Calculated properties

Pb₃S₂Se (space group P2₁/m) was studied in PBEsol (remark: doubtful: it relaxed to a cell whose proportions differ from the given one's by over 8%), where its enthalpy of formation equals -0.54 eV per atom.
The (010) surface of ScPdAu4 (space group C2/m) (8.6 Å film) was studied in HSE12s, where its density of states N(E) averaged over approximately E_F ± 0.2 eV equals 0.423 states/eV per atom.
Nb-site Pd (Pd_Nb) in Sr₂AlNbO₆ (space group Fm3̄m) (1-in-4 replacement) was studied in AM05 (remark: doubtful: it includes the strain energy of another functional's geometry), where its ΔE_sub equals 10.05 eV.
La8AgGa2 (space group C2/m) was studied in r2SCAN+SOC, where its density of states N(E) averaged over approximately E_F ± 0.4 eV equals 1.049 states/eV per atom.
Within r2SCAN+SOC, Zr-site Hf (Hf_Zr) (6-fold site) in Zr₃Ge₂ (space group P4/mbm) (8.33% Hf doping) is found to have a density of states N(E) averaged over approximately E_F ± 0.4 eV of 0.682 states/eV per atom.
Within r2SCAN, a TiNi₂Si₆(101̄0) slab (space group P3̄m1) (6.4 Å thick film) is found to have a density of states N(E) averaged over approximately E_F ± 0.2 eV of 0.514 states/eV per atom.
Within r2SCAN, Ba-site Rb (Rb_Ba) in Ba₂TlNbO₆ (space group R3̄) (1-in-8 replacement) is found to have a length of lattice vector a of 5.967 Å, a c lattice constant of 14.57 Å, an average distance from the dopant site to its 12 nearest neighbors of 3.058 Å and a per-atom volume change ΔV/V_0 of 0.086 %.
Within PBEsol, PtPd₃Ni₄ (space group I4/mmm) is found to have an average volume per atom of 12.7 Å³/atom.
Ca₂MnRh₃ (space group R3̄m) was studied in HSE06, where its density of states N(E) averaged over approximately E_F ± 0.4 eV equals 0.354 states/eV per atom and its maximum spin magnetic moment on a single atom equals 4.108 μ_B.
Within r2SCAN, a neutral Ti vacancy (V_Ti) in TiTa₅C₃ (space group R3) (36-atom supercell) is found to have a density of states N(E) averaged over approximately E_F ± 0.4 eV of 0.452 states/eV per atom.
Within HSE06, a neutral Li interstitial (Liᵢ) in RbLuO₂ (space group P6₃/mmc) (32-atom supercell) is found to have a calculated largest gap near E_F of 4.909 eV and a calculated gap between the highest occupied and lowest unoccupied levels of 0.000 eV.
a Pd₄Cu₃In₂(010) slab (space group C2/m) (6.0 Å thick film) was studied in HSE06, where its work function Φ equals 4.57 eV.
a Hf₂Ru(110) slab (space group P4/mmm) (4.5 Å thick film) was studied in vdW-DF3-opt1 (remark: doubtful: it includes the strain energy of another functional's geometry), where its surface formation energy equals 2.00 J/m².
Within r2SCAN+D3(BJ), a two-dimensional crystal of Ti₂VSe₆ (space group C2/m) (2-layer) is found to have a density of states N(E) averaged over approximately E_F ± 0.2 eV of 0.364 states/eV per atom, a degree of spin polarisation around E_F of 68.77 % and a maximum spin magnetic moment on a single atom of 1.459 μ_B.
A sheet of SiBiTe3 (space group P-31m) (1 layer) was studied in LDA, where its ionization potential equals 5.44 eV.
Within r2SCAN, a neutral O vacancy (V_O) (site 3 of 5) in Zr₂O (space group P312) (36-atom supercell, Zr-rich conditions) is found to have a defect formation enthalpy ΔH_f of -0.70 eV.